{"compound": "Li8ThO6", "space_group": "R-3", "method": "DFT-r2SCAN", "density [g/cm^3]": 4.18, "decomposition energy ΔEd (compound minus competing phases) [meV per atom]": 59, "cohesive energy (E_coh) [eV/atom]": 4.74}
{"compound": "TiGe2F8", "space_group": "Pc", "system": "(10-3) surface", "method": "r2SCAN+rVV10", "surface energy [J/m^2]": 0.22}
{"compound": "Be2GaPN4", "space_group": "Pnma", "method": "derived from a search for surface states (r2SCAN)", "fraction of the bulk semilocal band gap retained at the surface [%]": 93}
{"compound": "In4ScAg5S10", "space_group": "I-42d, #122", "method": "r2SCAN+rVV10", "mean atomic volume [Å³/atom]": 24.1}
{"compound": "manganese diantimonide", "space_group": "I4/mcm, #140", "method": "DFT-r2SCAN", "density [g/cm^3]": 7.39, "decomposition energy ΔEd (compound minus competing phases) [meV per atom]": 158, "cohesive energy (E_coh) [eV/atom]": 2.76, "D(EF) [per eV per atom]": 0.42}
{"compound": "Ac4Sc3O10", "space_group": "P21/c", "method": "DFT-r2SCAN", "remark": "the magnetic order is undecided", "net spin moment [μB/atom]": 0.06}
{"compound": "Ir8Ge7B", "space_group": "Pm, #6", "method": "DFT-r2SCAN", "density [g/cm^3]": 14.01, "decomposition energy ΔEd (compound minus competing phases) [meV per atom]": 52, "cohesive energy (E_coh) [eV/atom]": 5.92, "D(EF) [per eV per atom]": 0.25}
{"compound": "Nb2Si2AsP", "space_group": "Pmma, #51", "system": "(001) surface, slab: large", "method": "BEEF-vdW, on RPBE's structures", "E_ads(H) from BEEF-vdW [eV]": -0.34}
{"compound": "rubidium tetrafluoroaluminate", "space_group": "P4/mbm, #127", "method": "r2SCAN+rVV10", "formation energy from the elements [eV/atom]": -3.70}
{"compound": "BeLi2B4C4", "space_group": "P21/m, #11", "method": "DFT-HSE06", "theoretical Eg^dir [eV]": 1.36}
{"compound": "ZnMgSi2P4", "space_group": "I-4, #82", "method": "LAK", "net spin moment [μB/atom]": 0.00}
{"compound": "bixbyite Al2O3", "space_group": "Ia-3", "expt.": "Al2O3 (corundum, R-3c): bulk modulus 253 GPa (adiabatic)", "method": "DFT-r2SCAN", "B0 [GPa]": 235}
{"compound": "VMg2B5", "space_group": "Cmcm, #63", "system": "(130) surface", "method": "DFT-r2SCAN", "work function [eV]": 4.62}
{"compound": "scandium digermanate", "space_group": "Fd-3m, #227", "method": "DFT-HSE06", "theoretical Eg^dir [eV]": 5.74, "theoretical band gap with SOC [eV]": 5.63, "density [g/cm^3]": 5.23, "decomposition energy ΔEd (compound minus competing phases) [meV per atom]": 20}
{"compound": "Cu2NiTi", "space_group": "Pmmn, #59", "method": "DFT-r2SCAN", "shear modulus [GPa]": 57, "E-modulus [GPa]": 154}
{"compound": "Ga12SbAs2P9", "space_group": "Cm, #8", "method": "r2SCAN+rVV10", "formation energy from the elements [eV/atom]": -0.44}
{"compound": "Ga2Ru5Hf2", "space_group": "P-3m1, #164", "system": "(0001) surface", "method": "DFT-r2SCAN", "surface energy [J/m^2]": 2.33}
{"compound": "NbSn2LuO6", "space_group": "R3, #146", "method": "DD-RSH-CAM with spin-orbit coupling", "theoretical energy band gap [eV]": 3.26}
{"compound": "lutetium orthoaluminate", "space_group": "P63cm, #185", "system": "(11-20) surface", "method": "DFT-r2SCAN", "surface energy [J/m^2]": 1.03}
{"compound": "Pt2Nd3", "space_group": "R-3, #148", "system": "H in an interstitial position", "method": "DFT-r2SCAN", "remark": "4f moments left out", "E_bind (single H interstitial) [eV]": 0.95, "ΔV_rel(H_i) [Å^3]": -2.7, "Δμ_tot of the cell upon incorporation of a single H atom [μ_B]": 0.00}
{"compound": "Ga18GdB5N24", "space_group": "P1, #1", "system": "(132) surface", "method": "DFT-r2SCAN", "remark": "may be polar", "surface energy [J/m^2]": 1.53}
{"compound": "AuTa2N", "space_group": "P-3m1, #164", "method": "DFT-r2SCAN", "density [g/cm^3]": 16.34, "decomposition energy ΔEd (compound minus competing phases) [meV per atom]": 143, "cohesive energy (E_coh) [eV/atom]": 6.66, "D(EF) [per eV per atom]": 0.35}
{"compound": "Cu2BaO4", "space_group": "Cmmm, #65", "method": "DFT-r2SCAN", "B0 [GPa]": 69}
{"compound": "Ga3ZnNi3Ge", "space_group": "R-3m, #166", "method": "OFR2", "mean atomic volume [Å³/atom]": 13.9}
{"compound": "TaHf4Ba5N10", "space_group": "P4/n, #85", "method": "r2SCAN+rVV10", "shear modulus [GPa]": 44, "E-modulus [GPa]": 117}
{"compound": "ThCo2PrLaSrO8", "space_group": "Pma2, #28", "method": "DFT-HSE06", "remark": "4f moments left out", "maximum local magnetic moment [μ_B]": 2.51, "volume magnetization μ0M [T]": 0.00, "FM stabilisation energy against the most favourable competing order [meV per magnetic atom]": -51}
{"compound": "TaSeCl", "space_group": "P21/m, #11", "method": "vdW-DF-cx", "density [g/cm^3]": 7.41, "decomposition energy ΔEd (compound minus competing phases) [meV per atom]": 33, "D(EF) [per eV per atom]": 0.29}
{"compound": "Na4Lu3InP8S24", "space_group": "R3, #146", "method": "r2SCAN+rVV10", "mean atomic volume [Å³/atom]": 22.6}
{"compound": "MoTa5Te4", "space_group": "Cmmm, #65", "method": "DFT (LDA)", "mean atomic volume [Å³/atom]": 21.1}
{"compound": "Cu2BeSiSe2S2", "space_group": "Pc", "method": "DFT-HSE06", "valence band complexity factor Nv*K* from HSE06": 1.1, "minimum effective mass of holes over all directions at the HSE06 level [mₑ]": 0.48, "largest principal hole effective mass (HSE06) [mₑ]": 1.91, "smallest HSE06-calculated vertical energy distance from the hole band to the next band near the VB edge [eV]": 0.06, "assured hole complexity factor calculated with the HSE06 hybrid functional": 1.1, "assured m*_DOS,h (HSE06) [mₑ]": 0.98}
{"compound": "Cd2Ca3O5", "space_group": "Immm, #71", "method": "G0W0@r2SCAN, before the exciton", "theoretical G0W0 band gap without excitonic effects [eV]": 3.15}
{"compound": "Rh3Th3Sb4", "space_group": "I-43d, #220", "system": "(110) surface", "method": "DFT-r2SCAN", "remark": "on (110), next to Rh and Th", "r2SCAN energy of CH4 fragments coadsorbed on neighboring sites [eV]": 0.43}